First-principles data

crystal & case & functional & remark & ⁸⁹Y isotropic hyperfine coupling constant [MHz] & axial component b of the ⁸⁹Y hyperfine tensor (where A∥ = a + 2b) [MHz] \\
\hline
cubic yttria & point defect V$_{\mathrm{Y}}$, charge +1, spin 1, on the Y site with 6 O at a mean 2.28 Å, about C1 symmetry, nucleus: Y with 6 O at 2.17 to 2.40 Å, 2.4 Å from the atom with the most spin & PBEsol on HSE06 geometries & the state is in doubt; the isotropic part lacks core polarization & 1.75 & -0.28 \\